Relaxed structures from a DFT study of interstitial O near the interface of orthorhombic Hf0.5Zr0.5O2(100) on amorphous SiO2

They can include metastable forms and reference structures, such as a clean host or a free molecule. Learned potentials proposed many of the starting structures, and made any amorphous part.

A periodic cell (Hf25O175Si37Zr25, charge +2), relaxed in r2SCAN:
262
Lattice="11.3069 0 0 0.0483 11.343 0 0 0 25.8547" pbc="T T T"
O 0.59 1.176 0.03
O 1.579 10.136 0.042
O 6.716 1.115 0.212
O 9.29 2.005 0.241
O 4.856 7.709 0.162
O 4.94 4.225 0.324
O 0.4 6.946 0.302
O 7.19 8.963 0.283
Zr 9.119 4.195 0.922
Hf 1.136 5.015 0.936
Zr 11.222 8.862 0.985
Zr 2.393 1.804 1.224
Hf 5.961 2.91 1.337
Zr 4.629 5.875 1.257
Hf 8.246 7.489 1.39
Zr 6.844 10.781 1.396
Hf 10.36 0.785 1.482
O 2.113 8.166 1.601
O 4.308 1.859 1.826
O 10.899 3.781 1.833
O 6.571 6.349 1.792
O 8.736 10.895 1.899
O 3.227 8.995 2.149
O 7.699 3.476 2.407
O 0.755 1.299 2.508
O 2.018 3.492 2.498
O 9.976 8.067 2.475
O 5.356 10.215 2.539
O 3.146 5.688 2.616
O 8.869 5.762 2.575
O 11.099 10.347 2.558
O 2.834 0.068 2.802
O 6.486 1.178 2.771
O 4.057 7.985 2.757
O 5.292 4.232 2.939
O 0.647 6.15 2.896
O 7.527 8.761 2.968
O 9.719 1.785 3.154
Zr 4.619 0.673 3.635
Zr 7.049 5.262 3.646
Zr 0.224 3.023 3.681
Zr 9.3 9.821 3.729
Zr 2.16 7.214 3.797
Hf 3.486 4.177 4.027
Hf 10.236 6.438 4.006
Hf 1.252 11.085 3.963
Hf 7.926 1.948 4.07
Hf 5.713 8.761 4.062
O 1.324 8.988 4.339
O 5.806 6.689 4.406
O 3.589 2.173 4.534
O 10.313 4.419 4.543
O 8.106 11.207 4.556
O 0.507 1.428 5.049
O 7.302 3.71 5.049
O 9.613 8.204 5.038
O 2.834 5.876 5.142
O 5.06 10.501 5.076
O 1.691 3.682 5.245
O 8.474 5.98 5.224
O 10.749 10.514 5.226
O 4.014 8.209 5.332
O 6.212 1.432 5.376
O 0.425 6.73 5.511
O 2.517 11.213 5.635
O 4.751 4.397 5.705
O 6.999 8.946 5.677
O 9.174 2.153 5.783
Zr 2.33 1.928 6.316
Zr 9.093 4.209 6.339
Zr 4.613 6.482 6.335
Zr 0.11 8.783 6.26
Zr 6.872 11.039 6.346
Hf 10.371 0.763 6.638
Hf 8.146 7.552 6.633
Hf 3.674 9.809 6.637
Hf 5.853 3.009 6.7
Hf 1.387 5.237 6.699
O 6.462 6.362 7.109
O 1.94 8.691 7.092
O 4.15 1.862 7.225
O 10.958 4.127 7.165
O 8.709 10.947 7.185
O 0.844 1.243 7.595
O 9.951 8.054 7.606
O 7.626 3.546 7.731
O 3.158 5.78 7.694
O 5.434 10.335 7.69
O 11.058 10.334 7.811
O 8.79 5.811 7.856
O 4.279 8.104 7.905
O 6.547 1.262 8.008
O 2.004 3.517 7.958
O 0.753 6.393 8.299
O 7.543 8.668 8.336
O 9.786 1.866 8.424
O 5.239 4.077 8.439
O 3.075 10.947 8.366
Zr 2.529 7.532 8.917
Zr 9.247 9.841 8.911
Zr 4.77 0.741 9.01
Zr 0.198 2.987 8.986
Zr 6.954 5.323 8.961
Hf 10.23 6.518 9.207
Hf 1.237 10.921 9.158
Hf 5.715 8.803 9.333
Hf 7.953 2.019 9.388
Hf 3.441 4.124 9.417
O 1.21 8.859 9.628
O 5.704 6.707 9.697
O 10.327 4.454 9.833
O 8.265 0.02 9.992
O 3.556 2.062 10.043
O 0.674 1.316 10.1
O 9.622 8.246 10.228
O 2.733 5.92 10.273
O 5.155 10.558 10.286
O 7.315 3.788 10.413
O 8.427 6.065 10.42
O 10.734 10.48 10.37
O 3.911 8.303 10.575
O 6.212 1.536 10.668
O 1.62 3.632 10.672
O 0.031 6.631 11.018
O 7.04 9.035 10.959
O 4.679 4.39 11.085
O 2.23 10.895 11.128
O 9.183 2.283 11.154
Zr 9.046 4.356 11.523
Zr 4.45 6.501 11.502
Zr 0.163 8.758 11.462
Zr 2.18 1.611 11.563
Hf 9.98 0.473 11.701
Zr 6.741 11.03 11.735
Hf 1.225 5.342 11.905
Hf 8.246 7.635 11.866
Hf 5.886 3.096 12.156
O 6.393 6.456 12.173
O 1.858 8.286 12.281
Hf 3.35 9.611 12.364
O 10.869 4.048 12.545
O 0.266 1.531 12.594
O 8.463 11.19 12.641
O 3.014 5.845 12.877
O 9.922 8.228 12.877
O 3.451 0.912 12.991
O 8.783 5.867 13.015
O 10.975 10.38 12.968
O 5.21 10.397 13.129
O 6.052 1.308 13.184
O 7.444 3.863 13.22
O 4.626 7.797 13.235
O 1.875 3.272 13.34
Si 0.251 2.899 13.443
O 4.489 3.405 13.595
Si 6.126 7.302 13.607
O 7.31 8.354 13.551
Si 4.788 0.497 13.839
O 0.81 5.883 13.829
Si 10.359 9.305 14.041
Si 7.823 5.187 14.164
O 2.712 9.88 14.228
Si 2.295 6.131 14.383
Si 3.146 3.49 14.456
O 6.521 6.078 14.642
O 0.331 8.724 14.818
O 10.932 2.616 14.854
O 9.209 9.569 15.141
O 2.893 4.881 15.227
O 2.561 7.452 15.244
Si 1.889 8.931 15.232
O 4.71 0.589 15.461
O 2.857 2.319 15.535
O 8.72 4.893 15.462
O 0.3 0.2 15.939
Si 11.024 1.684 16.179
Si 4.056 1.73 16.449
O 9.533 7.264 16.4
O 5.083 2.982 16.628
Si 9.201 8.845 16.61
O 9.503 1.488 16.672
Si 9.442 5.678 16.699
O 1.766 9.533 16.75
O 10.847 4.948 17.046
Si 0.479 10.437 17.149
O 0.578 2.553 17.234
O 7.765 9 17.39
O 10.42 9.575 17.412
O 7.51 2.88 17.531
Si 6.03 3.375 17.875
O 3.594 1.292 17.954
Si 8.788 2.048 18.005
O 8.62 5.44 18.045
Si 11.172 3.73 18.086
O 6.056 4.969 18.182
O 0.686 11.323 18.49
O 9.85 3.03 18.75
O 8.31 0.796 18.891
Si 7.144 8.746 18.892
Si 7.335 5.634 18.958
O 5.517 2.532 19.165
O 0.852 4.218 19.246
O 7.289 7.196 19.263
O 5.568 8.999 19.279
Si 4.172 1.675 19.448
O 1.468 6.765 19.682
O 8.007 9.681 19.878
O 0.822 9.323 20.043
Si 0.392 10.865 20.007
Si 8.615 11.145 20.129
O 4.5 0.318 20.251
O 7.51 4.829 20.34
Si 1.239 5.3 20.347
O 10.172 11.012 20.442
O 3.292 2.513 20.546
O 3.247 8.534 20.532
Si 1.697 8.102 20.573
Si 4.842 8.658 20.705
O 1.161 0.475 21.02
O 2.595 4.907 21.129
O 5.095 4.251 21.31
O 7.858 0.432 21.416
O 5.402 7.298 21.396
O 0.088 5.445 21.501
Si 3.601 3.743 21.587
Si 6.666 4.38 21.628
O 5.147 9.792 21.838
Si 4.642 11.32 21.839
O 7.275 2.976 22.099
O 1.122 7.782 22.067
Si 7.17 1.419 22.444
Si 1.634 0.587 22.539
O 3.171 0.084 22.604
O 5.624 0.965 22.612
Si 0.447 6.453 22.716
O 6.769 5.523 22.78
Si 5.689 6.718 22.873
O 1.44 2.041 23.228
O 3.501 3.412 23.198
O 0.768 10.969 23.51
O 1.622 5.792 23.64
O 4.318 6.176 23.559
O 10.483 6.755 23.66
O 8.021 1.291 23.828
O 6.338 7.887 23.821
Si 2.549 2.645 24.287
Si 2.917 6.476 24.303
O 2.756 8.104 24.322
Si 0.545 11.129 25.079
O 3.174 1.442 25.191
Si 5.939 8.619 25.172
O 5.073 10.012 25.178
Si 7.891 1.939 25.266
Si 10.262 6.519 25.256
O 10.77 4.894 25.542
O 1.942 3.489 25.604
O 7.43 3.461 25.588
O 10.483 10.541 25.74
O 8.71 5.983 25.814
O 9.682 8.089 25.774
Hf 3.334 9.19 25.765
O 2.885 5.955 25.851

A periodic cell (Hf25O175Si37Zr25), relaxed in r2SCAN:
262
Lattice="11.3069 0 0 0.0483 11.343 0 0 0 25.8547" pbc="T T T"
O 0.711 1.036 0.029
O 2.904 5.934 0.112
O 6.715 1.097 0.197
O 9.316 1.934 0.247
O 4.986 7.523 0.189
O 0.362 6.834 0.288
O 7.255 8.87 0.258
O 4.908 4.114 0.368
Hf 3.315 9.025 0.669
Zr 9.135 4.144 0.933
Hf 1.121 5.005 0.958
Zr 11.277 8.785 0.98
Zr 2.458 1.809 1.088
Zr 4.697 5.8 1.302
Zr 6.803 10.703 1.285
Hf 5.966 2.837 1.389
Hf 8.284 7.42 1.382
Hf 10.428 0.699 1.46
O 2.901 10.948 1.622
O 10.935 3.656 1.801
O 6.647 6.208 1.833
O 1.79 8.3 1.833
O 4.305 1.751 1.915
O 8.714 10.854 1.862
O 7.738 3.418 2.44
O 0.911 1.176 2.543
O 2.059 3.466 2.474
O 9.976 7.996 2.492
O 8.945 5.674 2.567
O 4.148 8.098 2.574
O 5.477 10.285 2.627
O 11.05 10.299 2.591
O 3.233 5.675 2.659
O 6.551 1.196 2.773
O 0.709 6.035 2.943
O 5.309 4.146 2.989
O 7.511 8.648 2.967
O 3.027 10.936 3.077
O 9.792 1.69 3.161
Zr 0.272 2.96 3.639
Zr 2.451 7.415 3.581
Zr 4.795 0.685 3.733
Zr 7.095 5.204 3.652
Zr 9.244 9.743 3.679
Hf 3.442 4.164 4.031
Hf 10.334 6.376 3.977
Hf 5.628 8.682 3.955
Hf 1.131 10.989 4.036
Hf 7.999 1.898 4.057
O 5.807 6.601 4.44
O 3.542 2.09 4.524
O 10.302 4.3 4.521
O 1.238 8.876 4.465
O 8.091 11.156 4.558
O 9.583 8.165 5.04
O 0.48 1.383 5.081
O 7.298 3.634 5.076
O 2.764 5.889 5.122
O 5.036 10.43 5.107
O 1.691 3.63 5.247
O 8.48 5.913 5.212
O 3.941 8.163 5.23
O 10.712 10.469 5.242
O 6.186 1.363 5.354
O 4.701 4.332 5.73
O 0.194 6.587 5.712
O 6.956 8.878 5.676
O 2.462 11.142 5.663
O 9.158 2.086 5.816
Zr 2.326 1.875 6.3
Zr 9.115 4.168 6.313
Zr 4.585 6.425 6.271
Zr 0.084 8.684 6.253
Zr 6.87 10.936 6.32
Hf 10.367 0.708 6.647
Hf 8.132 7.494 6.582
Hf 3.653 9.753 6.621
Hf 5.865 2.962 6.688
Hf 1.378 5.208 6.661
O 6.442 6.29 7.102
O 1.933 8.608 7.115
O 4.152 1.8 7.211
O 10.962 4.037 7.173
O 8.695 10.891 7.193
O 0.842 1.184 7.618
O 9.903 8.014 7.638
O 7.634 3.5 7.741
O 3.161 5.722 7.7
O 5.414 10.293 7.698
O 8.79 5.757 7.844
O 11.05 10.273 7.818
O 4.288 8.049 7.853
O 6.543 1.219 7.996
O 2.009 3.454 7.951
O 7.521 8.624 8.33
O 5.245 4.013 8.439
O 0.763 6.323 8.35
O 3.065 10.884 8.363
O 9.781 1.804 8.45
Zr 6.951 5.289 8.925
Zr 2.52 7.49 8.884
Zr 9.232 9.789 8.897
Zr 4.763 0.699 8.985
Zr 0.195 2.948 8.968
Hf 1.221 10.885 9.148
Hf 10.222 6.483 9.186
Hf 5.706 8.768 9.303
Hf 7.942 1.989 9.37
Hf 3.43 4.101 9.37
O 1.211 8.821 9.643
O 5.691 6.67 9.687
O 10.313 4.414 9.828
O 3.541 2.026 10.017
O 8.298 11.331 9.992
O 0.648 1.272 10.119
O 9.615 8.21 10.24
O 2.73 5.885 10.272
O 5.148 10.52 10.287
O 7.303 3.761 10.422
O 8.416 6.037 10.407
O 10.723 10.439 10.367
O 3.898 8.266 10.553
O 6.198 1.508 10.654
O 1.608 3.603 10.651
O 11.319 6.601 11.028
O 7.03 9.005 10.95
O 4.665 4.355 11.072
O 2.252 10.878 11.127
O 9.167 2.261 11.164
Zr 2.183 1.596 11.536
Zr 9.046 4.334 11.506
Zr 4.455 6.465 11.47
Zr 0.156 8.724 11.453
Hf 9.989 0.459 11.68
Zr 6.748 11.01 11.71
Hf 8.247 7.612 11.845
Hf 1.232 5.32 11.876
Hf 5.898 3.087 12.127
O 6.395 6.432 12.164
O 1.851 8.272 12.293
Hf 3.363 9.572 12.326
O 10.871 4.037 12.534
O 0.268 1.52 12.612
O 8.472 11.164 12.625
O 3.013 5.844 12.861
O 9.908 8.225 12.884
O 3.465 0.977 12.988
O 8.785 5.856 13.007
O 10.982 10.375 12.957
O 5.191 10.409 13.12
O 6.073 1.306 13.169
O 7.445 3.852 13.229
O 4.626 7.791 13.206
O 1.891 3.293 13.306
Si 0.272 2.903 13.428
O 7.305 8.343 13.54
O 4.522 3.435 13.597
Si 6.122 7.292 13.584
Si 4.793 0.518 13.816
O 0.803 5.887 13.806
Si 10.349 9.315 14.027
Si 7.817 5.186 14.152
O 2.713 9.892 14.198
Si 3.16 3.521 14.421
Si 2.286 6.147 14.354
O 6.51 6.074 14.631
O 0.318 8.745 14.823
O 11.002 2.675 14.871
O 9.207 9.605 15.135
O 2.892 4.903 15.206
O 2.549 7.467 15.221
Si 1.885 8.952 15.201
O 4.733 0.643 15.444
O 2.865 2.359 15.513
O 8.705 4.934 15.472
O 0.329 0.254 15.951
Si 11.063 1.742 16.19
Si 4.08 1.795 16.417
O 9.53 7.311 16.398
O 9.526 1.558 16.645
O 5.089 3.067 16.598
Si 9.207 8.893 16.608
Si 9.432 5.726 16.697
O 1.777 9.557 16.723
O 10.835 4.986 17.035
Si 0.505 10.47 17.141
O 0.59 2.604 17.274
O 7.779 9.058 17.404
O 10.434 9.623 17.401
O 7.524 2.985 17.46
Si 6.045 3.468 17.838
O 3.62 1.37 17.924
Si 8.775 2.123 17.954
Si 11.162 3.791 18.099
O 8.634 5.519 18.066
O 6.08 5.055 18.183
O 0.736 11.337 18.487
O 9.832 3.081 18.741
O 8.238 0.868 18.801
Si 7.128 8.824 18.9
Si 7.35 5.715 18.985
O 5.551 2.614 19.124
O 5.539 9.046 19.243
O 0.814 4.319 19.26
O 7.306 7.28 19.294
Si 4.193 1.776 19.413
O 1.404 6.881 19.694
O 7.943 9.804 19.886
Si 0.36 10.952 20.009
O 0.716 9.397 20.132
Si 8.56 11.275 20.083
O 4.521 0.427 20.217
O 7.53 4.914 20.367
Si 1.243 5.403 20.351
O 10.124 11.158 20.352
O 3.305 2.638 20.475
O 3.192 8.678 20.477
Si 1.656 8.201 20.61
Si 4.791 8.752 20.676
O 1.114 0.578 21.009
O 2.651 5.043 21.043
O 7.84 0.64 21.344
O 5.12 4.343 21.277
O 5.302 7.385 21.38
Si 3.616 3.859 21.534
O 0.164 5.493 21.564
Si 6.668 4.517 21.669
Si 4.585 0.078 21.808
O 5.139 9.896 21.778
O 1.162 7.85 22.118
O 7.257 3.124 22.203
O 3.155 0.184 22.531
Si 1.608 0.651 22.535
Si 7.157 1.544 22.454
O 5.616 1.062 22.587
O 6.734 5.704 22.773
Si 0.51 6.51 22.786
Si 5.607 6.868 22.887
O 3.475 3.521 23.123
O 1.433 2.108 23.21
O 0.748 11.01 23.465
O 4.284 6.252 23.579
O 1.687 5.938 23.736
O 10.484 6.723 23.659
O 8.017 1.322 23.813
O 6.187 8.108 23.777
Si 2.563 2.735 24.23
Si 2.968 6.621 24.471
O 2.927 8.198 24.711
O 3.295 1.572 25.088
Si 0.589 10.987 25.059
Si 7.91 1.911 25.287
Si 10.244 6.448 25.252
Si 5.882 8.612 25.266
O 10.741 4.807 25.53
O 7.451 3.428 25.627
O 1.915 3.505 25.557
O 1.514 9.859 25.739
O 5.109 9.992 25.674
O 10.478 10.53 25.737
O 8.689 5.911 25.797
O 9.691 8.008 25.771

A periodic cell (Hf25O175Si37Zr25, charge +1, net moment 1 μB), relaxed in r2SCAN:
262
Lattice="11.3069 0 0 0.0483 11.343 0 0 0 25.8547" pbc="T T T"
O 2.936 5.944 0.104
O 5.02 7.6 0.143
O 9.777 7.982 0.081
O 6.744 1.055 0.188
O 7.341 8.841 0.205
O 11.292 10.195 0.184
O 9.332 1.823 0.271
O 2.561 10.897 0.325
O 4.935 4.138 0.384
O 0.429 6.751 0.373
Hf 1.158 4.863 0.789
Zr 2.504 1.809 0.927
Zr 9.14 4.097 0.939
Hf 3.62 9.206 0.852
Hf 5.96 2.793 1.337
Zr 4.655 5.832 1.317
Zr 6.837 10.665 1.307
Hf 8.237 7.397 1.381
Zr 0.042 8.514 1.374
Hf 10.5 0.6 1.456
O 10.949 3.479 1.708
O 4.305 1.634 1.821
O 8.81 10.791 1.758
O 6.598 6.226 1.852
O 1.999 8.629 1.904
O 2.096 3.415 2.357
O 7.698 3.353 2.425
O 1.031 1.05 2.53
O 5.258 10.243 2.457
O 8.862 5.6 2.598
O 9.789 7.944 2.618
O 4.316 7.978 2.587
O 3.101 5.719 2.658
O 6.555 1.099 2.762
O 0.37 5.516 2.751
O 11.017 10.231 2.774
O 7.432 8.821 2.881
O 5.249 4.138 2.965
O 0.688 6.898 3.102
O 2.963 10.968 3.087
O 9.843 1.609 3.151
Zr 0.27 2.921 3.596
Zr 4.745 0.687 3.706
Zr 7.031 5.161 3.661
Zr 2.647 7.532 3.686
Zr 9.233 9.744 3.75
Hf 8.01 1.881 4.042
Hf 3.4 4.183 4.011
Hf 5.701 8.706 3.979
Hf 10.188 6.295 4.085
Hf 1.147 10.969 4.123
O 3.52 2.102 4.483
O 10.24 4.191 4.53
O 5.842 6.622 4.469
O 8.08 11.166 4.549
O 1.352 8.916 4.571
O 0.472 1.392 5.09
O 7.289 3.611 5.07
O 2.76 5.934 5.134
O 9.564 8.157 5.099
O 5.043 10.436 5.053
O 1.671 3.657 5.202
O 8.459 5.885 5.248
O 6.171 1.37 5.329
O 3.996 8.183 5.264
O 10.716 10.437 5.329
O 4.686 4.338 5.704
O 6.995 8.897 5.667
O 9.121 2.036 5.826
O 0.126 6.525 5.751
O 2.463 11.18 5.768
Zr 2.313 1.901 6.313
Zr 4.595 6.414 6.316
Zr 0.086 8.657 6.309
Zr 6.871 10.974 6.333
Zr 9.108 4.114 6.355
Hf 8.129 7.495 6.636
Hf 10.366 0.7 6.686
Hf 5.851 2.959 6.683
Hf 1.373 5.207 6.684
Hf 3.647 9.769 6.658
O 6.444 6.287 7.122
O 1.944 8.6 7.147
O 4.146 1.799 7.199
O 10.965 4.013 7.178
O 8.689 10.879 7.206
O 0.85 1.19 7.644
O 7.62 3.491 7.748
O 3.165 5.723 7.715
O 9.906 8.005 7.677
O 5.418 10.297 7.678
O 2.012 3.462 7.941
O 8.79 5.746 7.867
O 4.295 8.048 7.872
O 11.049 10.268 7.862
O 6.541 1.222 7.982
O 7.519 8.614 8.338
O 5.24 4.016 8.429
O 0.767 6.321 8.364
O 3.079 10.862 8.409
O 9.778 1.81 8.458
Zr 2.529 7.491 8.917
Zr 9.23 9.788 8.933
Zr 4.767 0.704 8.998
Zr 0.205 2.944 8.991
Zr 6.957 5.279 8.954
Hf 10.225 6.474 9.216
Hf 1.228 10.884 9.184
Hf 5.71 8.762 9.322
Hf 7.94 1.984 9.388
Hf 3.436 4.102 9.385
O 5.702 6.665 9.699
O 1.217 8.821 9.665
O 10.316 4.406 9.84
O 3.531 2.024 10.004
O 8.279 11.329 9.981
O 0.632 1.27 10.151
O 2.74 5.883 10.288
O 9.622 8.207 10.262
O 5.168 10.522 10.28
O 7.314 3.759 10.436
O 8.424 6.032 10.43
O 10.722 10.438 10.398
O 6.192 1.514 10.644
O 1.614 3.604 10.647
O 3.912 8.264 10.563
O 11.327 6.596 11.045
O 7.043 9 10.955
O 4.678 4.351 11.07
O 2.259 10.884 11.15
O 9.169 2.253 11.179
Zr 9.059 4.332 11.533
Zr 4.469 6.462 11.488
Zr 0.165 8.721 11.48
Zr 2.195 1.602 11.554
Hf 10.029 0.468 11.715
Zr 6.771 11.011 11.706
Hf 1.248 5.322 11.895
Hf 8.262 7.615 11.873
Hf 5.92 3.097 12.145
O 6.405 6.433 12.18
O 1.868 8.266 12.3
Hf 3.379 9.569 12.344
O 10.886 4.037 12.548
O 8.496 11.147 12.617
O 0.294 1.528 12.651
O 3.033 5.845 12.874
O 9.925 8.231 12.908
O 3.503 1.004 12.977
O 8.801 5.863 13.024
O 11.013 10.377 12.981
O 5.21 10.42 13.111
O 6.114 1.311 13.157
O 4.639 7.8 13.212
O 1.919 3.315 13.292
O 7.469 3.863 13.251
Si 0.302 2.92 13.453
O 4.55 3.453 13.601
Si 6.131 7.297 13.601
O 7.314 8.349 13.553
Si 4.829 0.533 13.805
O 0.822 5.893 13.818
Si 10.378 9.318 14.053
Si 7.837 5.201 14.178
O 2.735 9.901 14.201
Si 3.183 3.533 14.42
Si 2.305 6.151 14.368
O 6.519 6.08 14.647
O 0.352 8.743 14.837
O 11.073 2.71 14.91
O 2.908 4.906 15.217
O 2.585 7.472 15.223
Si 1.918 8.954 15.211
O 9.242 9.618 15.159
O 4.784 0.677 15.426
O 2.874 2.353 15.488
O 8.729 4.983 15.499
O 0.403 0.279 15.989
Si 11.1 1.751 16.215
Si 4.11 1.824 16.387
O 9.584 7.341 16.448
O 9.545 1.547 16.598
O 5.062 3.144 16.564
Si 9.264 8.927 16.642
Si 9.462 5.756 16.735
O 1.835 9.555 16.73
O 10.849 4.983 17.063
Si 0.588 10.489 17.17
O 0.582 2.599 17.341
O 7.517 3.027 17.317
O 7.833 9.102 17.427
O 10.496 9.67 17.413
Si 6.066 3.535 17.773
O 3.677 1.362 17.882
Si 8.725 2.128 17.86
Si 11.109 3.778 18.135
O 8.672 5.55 18.111
O 6.13 5.108 18.18
O 0.886 11.315 18.532
O 8.122 0.887 18.683
O 9.753 3.064 18.706
Si 7.119 8.864 18.889
Si 7.381 5.766 19.017
O 5.6 2.666 19.057
O 5.5 9.008 19.14
Si 4.273 1.788 19.347
O 7.354 7.336 19.319
O 0.682 4.282 19.364
O 1.329 6.849 19.691
O 7.82 9.905 19.907
Si 8.474 0.009 19.987
Si 0.339 10.887 19.992
O 4.688 0.461 20.142
O 0.588 9.308 20.063
O 10.095 11.188 20.133
O 3.327 2.62 20.384
O 7.542 4.994 20.422
Si 1.176 5.394 20.388
O 3.134 8.692 20.394
Si 1.604 8.188 20.563
Si 4.744 8.735 20.568
O 2.627 5.043 20.975
O 5.116 4.365 21.146
O 1.025 0.343 21.17
O 7.984 0.826 21.267
O 5.246 7.373 21.297
Si 3.621 3.87 21.402
Si 4.715 0.067 21.716
Si 6.62 4.561 21.671
O 0.169 5.519 21.66
O 5.156 9.857 21.669
O 1.163 7.899 22.106
O 7.207 3.191 22.266
O 3.294 0.228 22.419
Si 7.235 1.596 22.43
Si 1.732 0.522 22.589
O 5.744 0.991 22.552
O 6.557 5.712 22.815
Si 0.487 6.602 22.827
Si 5.528 6.962 22.838
O 3.494 3.592 23.002
O 1.51 2.022 23.153
O 4.138 6.611 23.579
O 10.47 6.814 23.721
O 6.239 8.166 23.689
O 1.213 10.838 23.724
O 8.087 1.336 23.79
O 1.64 6.11 23.846
Si 2.641 2.751 24.083
Si 2.885 6.846 24.587
O 3.466 1.703 24.981
O 2.719 8.389 25.07
Si 5.98 8.637 25.191
Si 7.951 1.854 25.284
Si 10.264 6.463 25.304
Si 1.177 11.028 25.312
O 1.936 3.492 25.393
O 10.723 4.79 25.493
O 7.493 3.379 25.632
O 5.295 10.061 25.593
O 0.652 1.167 25.824
O 8.703 5.904 25.831
